Calculated properties

| compound | case | theory | remark | result |
|---|---|---|---|---|
| reaction Hf(N(CH3)2)3(NH2)* → Hf(N(CH3)2)3(NH)* + H* on Hf/N-terminated HfN(100) | - | RPBE//rev-vdW-DF2 | this method puts whole depositions too far uphill | Δ_rE for separately adsorbed species -0.69 eV |
| reaction Al(CH3CH(CH2)CH3)(Me-amd)* → Al(Me-amd)* + CH3CH(CH2)CH3* on Al/Cu-terminated θ-CuAl2(101) | Me-amd: N,N'-dimethylacetamidinate | RPBE//rev-vdW-DF2 | this method puts whole depositions too far uphill | Δ_rE for separately adsorbed species 0.04 eV |
| CF3C(O)O(ads) → CF2C(O)O(ads) + F(ads) on Ir(111) at a F precoverage of 7.8 nm⁻² | 1.03 nm² cell | optB88-vdW//rev-vdW-DF2 | not checked against measurements | Δ_rE for separately adsorbed species 0.96 eV |
| the reaction Cu(C2H5)* → Cu* + C2H5* on Al/Cu-terminated η2-CuAl(001) (axes b < c < a) | - | optB88-vdW//rev-vdW-DF2 | this method puts whole depositions too far uphill | Δ_rE for separately adsorbed species -0.05 eV |
| decomposition of surface-bound CHC to surface-bound C2 and H on Ru(10-15) with 8.9 coadsorbed O atoms per nm² | 1.35 nm² cell | optB88-vdW//rev-vdW-DF2 | not checked against measurements; the layer rearranges into a higher form than its reference, and a lower one may exist; the search may have missed a lower arrangement of the layer | Δ_rE for separately adsorbed species 0.79 eV |
| ZrSiO4 (amorphous) | reaction Zr-O + NH3 → Zr-NH2 + H-O of one molecule with one Zr-O bond, at one 2.19 Å bond picked as typical, with the attacked Zr bonded to 7 O, and the leaving O to 1 Si and 2 Zr at angles of 102° and 105° to the bond | r2SCAN+rVV10 | this method missed its lab check on reaction energies; a learned potential made the glass; other bonds change too; the search is unsure in glasses with a metal; includes a lasting rearrangement of the glass | ΔE_r with respect to the isolated gas molecule and the empty glass host (exothermic if < 0) 0.51 eV |
| conversion of cyclo[CH(CH3)CH2N(CH3)2SiO]* into SiN(CH2CH(CH3)(O))(CH3)2* on nickel(111) | - | r2SCAN+rVV10//rev-vdW-DF2 | not checked against measurements | Δ_rE for separately adsorbed species 0.63 eV |
| Si3H8(ads) → SiH3SiH2SiH2(ads) + H(ads) on iPr-amd-precovered (1.3 nm⁻²) Ni/Si-terminated NiSi(111) | 1.54 nm² cell, iPr-amd: N,N'-diisopropylacetamidinate | RPBE//rev-vdW-DF2 | not checked against measurements; an adsorbed state may be short-lived; only a state on top of the layer, and a chemisorbed one may have been missed; it may split as it lands | Δ_rE for separately adsorbed species -0.14 eV |
| the reaction H2* → 2 H* on Si-terminated NiSi2(111) precovered with 15.6 Si per nm² | 1.15 nm² cell | RPBE//rev-vdW-DF2 | not checked against measurements | Δ_rE for separately adsorbed species -0.13 eV |
| F-terminated Si0.5Ge0.5(100)-(2×1) with one F per dimer atom | etch step H(g) → H (on the site's neighbour Si), with the surface's Si-Si parted (the first reaction of H• near the Ge-Si back bond of (*Ge)(*Si)(*SiF)GeF), near the site: one Si that starts bonded to Si at 2.34, Si at 2.37, Si at 2.37 and Ge at 2.40 Å, 1.22 nm² cell | HSE06-D3(BJ)//r2SCAN+rVV10 with a ωB97M-V cluster correction | not checked against measurements; one random arrangement of the alloy | E_rxn (product minus isolated reactants) -0.99 eV |
| Mo(PF3)4* → Mo(PF3)3* + PF3* on Si-terminated Mo5Si3(110) | - | RPBE//rev-vdW-DF2 | this method puts whole depositions too far uphill | Δ_rE for separately adsorbed species -0.66 eV |
| the reaction CoCl2* + H* → CoCl* + HCl* on Si-terminated CoSi2(111) precovered with 10.8 H per nm² | 1.12 nm² cell | optB88-vdW//rev-vdW-DF2 | this method puts whole depositions too far uphill | Δ_rE for separately adsorbed species 0.95 eV |